Simulation summary

Calculations on Al-doped Σ11 (113)[1-10] symmetric tilt grain boundary in fcc Cu (one segregated atom for every 0.85 nm² of boundary) with r2SCAN (remark: not checked against measurements) yield a surface segregation energy from a substitutional site in bulk Cu, solute left at its as-cleaved site (negative if bound) of -0.07 eV.